DFT results

formula & symmetry & system & theory & remark & result \\
\hline
Cu & Fm-3m & cleavage through a sheet of Mn on Cu sites in the (111) plane, 9.04 Mn per nm² or 1 per 2 primitive cells of the plane, neutral cell, cut between atomic planes 2.06 Å apart & DFT (r2SCAN) & - & rigid separation energy (at a rigid opening of 2.2 Å) 2.871 J/m²; rigid separation energy (rigidly separated, far apart) 3.136 J/m² \\
TaN & P6̄m2 & cleavage through a sheet of C on N sites in the (10-10) plane, WC prototype, C coverage 2.95 nm⁻², i.e. 1 C per 4 primitive in-plane cells, charge-neutral supercell, cut through an interplanar gap of 1.70 Å, one face N-terminated and the other Ta-terminated & DFT (r2SCAN) & r2SCAN probably overstates the clean faces' magnetism; the guest affects this cut only indirectly & rigid separation energy (at a rigid opening of 0.25 Å) 0.665 J/m²; rigid separation energy (at a rigid opening of 0.45 Å) 1.707 J/m²; rigid separation energy (at a rigid opening of 0.52 Å) 2.103 J/m²; rigid separation energy (at a rigid opening of 0.65 Å) 2.835 J/m²; rigid separation energy (at a rigid opening of 0.9 Å) 4.130 J/m²; rigid separation energy (at a rigid opening of 1.4 Å) 5.746 J/m² \\
Rh & Fm-3m & cleavage through a sheet of Ti on Rh sites in the (111) plane, 4.0 Ti per nm² or 1 per 4 primitive cells of the plane, neutral cell, cut between atomic planes 2.19 Å apart & DFT (r2SCAN) & r2SCAN probably overstates the clean faces' magnetism & rigid separation energy (at a rigid opening of 2.2 Å) 4.491 J/m²; rigid separation energy (rigidly separated, far apart) 4.869 J/m² \\
Ir & Fm3̄m & cleavage through a sheet of Ga on Ir sites in the (111) plane, Γ_Ga = 3.91 nm⁻² (1 per 4 primitive 2D cells), cell charge q = 0, cleaved between atomic planes spaced by 2.22 Å & DFT (r2SCAN) & - & rigid separation energy (at a rigid opening of 0.25 Å) 0.516 J/m²; rigid separation energy (at a rigid opening of 0.45 Å) 1.272 J/m²; rigid separation energy (at a rigid opening of 0.65 Å) 2.034 J/m²; rigid separation energy (at a rigid opening of 0.9 Å) 2.843 J/m²; rigid separation energy (at a rigid opening of 1.4 Å) 3.893 J/m²; rigid separation energy (at a rigid opening of 2.2 Å) 4.566 J/m² \\